DFT results

diamond-cubic Ge in Fd-3m, Se on Ge's site, in its lowest form at each charge; DFT-r2SCAN; charge-state transition level (+1/0) referenced to the VBM: 0.23 eV; pressure coefficient of ε(+1/0) − E<sub>V</sub>: 25 meV/GPa; linear pressure coefficient of E<sub>CBM</sub> − ε(+1/0): 22 meV/GPa [lab value: Ge (Fd-3m): defect level below the conduction band 0.28 eV (for Se, 300 K, donor)]